Simulation summary

When orthorhombic GaMg₅ [Amm2, No. 38] is calculated with r2SCAN, the elastic stiffness C11 is 73.8 GPa, the elastic stiffness C12 is 28.4 GPa, the elastic stiffness C13 is 25.9 GPa, the elastic stiffness C22 is 68.7 GPa, the elastic stiffness C23 is 32.4 GPa and the elastic stiffness C33 is 73.8 GPa. When orthorhombic SnRhCa₃ [Fmmm, No. 69] is calculated with r2SCAN, the elastic stiffness C11 is 111 GPa, the elastic stiffness C12 is 19.9 GPa, the elastic stiffness C13 is 21.4 GPa, the elastic stiffness C22 is 72.5 GPa, the elastic stiffness C23 is 26.7 GPa and the elastic stiffness C33 is 83.5 GPa. We ran r²SCAN+rVV10 on Y3CuTe2 [C2/m] and found that its elastic stiffness C46 is 18.1 GPa. When orthorhombic Sc₃Se₂ [Pnma, No. 62] is calculated with r2SCAN, the elastic stiffness C11 is 166 GPa, the elastic stiffness C12 is 53.7 GPa, the elastic stiffness C13 is 53.9 GPa, the elastic stiffness C22 is 163 GPa, the elastic stiffness C23 is 56.9 GPa and the elastic stiffness C33 is 145 GPa. When orthorhombic IrMgLiO₄ [Imma, No. 74] is calculated with r2SCAN, the elastic stiffness C11 is 152 GPa, the elastic stiffness C12 is 54.5 GPa, the elastic stiffness C13 is 70.8 GPa, the elastic stiffness C22 is 260 GPa, the elastic stiffness C23 is 77.3 GPa and the elastic stiffness C33 is 145 GPa. We ran r2SCAN on tetragonal Al₂Cu₄TiHf [P4/mmm, No. 123] and found that its elastic stiffness C11 is 256 GPa, its elastic stiffness C12 is 62.2 GPa, its elastic stiffness C13 is 125 GPa, its elastic stiffness C33 is 198 GPa, its elastic stiffness C44 is 95.5 GPa and its elastic stiffness C66 is 34.5 GPa. When tetragonal Pt₆MnSb [P4/mmm, No. 123] is calculated with r2SCAN, the elastic stiffness C11 is 298 GPa, the elastic stiffness C12 is 183 GPa, the elastic stiffness C13 is 180 GPa, the elastic stiffness C33 is 280 GPa, the elastic stiffness C44 is 69.1 GPa and the elastic stiffness C66 is 84.8 GPa. When Y3Pd7Ge4 [C2/m] is calculated with r2SCAN, the elastic stiffness C44 is 62.6 GPa, the elastic stiffness C55 is 41.4 GPa, the elastic stiffness C66 is 58.1 GPa, the elastic stiffness C15 is -12.4 GPa, the elastic stiffness C25 is -2.1 GPa and the elastic stiffness C35 is 8.1 GPa.